First-principles data

According to transition-state theory on PBE0-D3(BJ), the gas-phase reaction Si(iBu)4 → SiH(iBu)3 + Me2C=CH2 (remark: not checked against measurements) has a log10 of the first-order rate coefficient at the high-pressure limit, in s⁻¹, at 200 °C of -22.3, a log10 of the first-order rate coefficient at the high-pressure limit, in s⁻¹, at 300 °C of -15.9 and a log10 of the first-order rate coefficient at the high-pressure limit, in s⁻¹, at 400 °C of -11.4.
At the transition-state theory on PBE0-D3(BJ) level, the gas-phase reaction SiCl3(NEtMe) → SiHCl3 + MeN=CHMe (remark: not checked against measurements) shows a log10 of the first-order rate coefficient at the high-pressure limit, in s⁻¹, at 200 °C of -17.6, a log10 of the first-order rate coefficient at the high-pressure limit, in s⁻¹, at 300 °C of -12.2 and a log10 of the first-order rate coefficient at the high-pressure limit, in s⁻¹, at 400 °C of -8.4.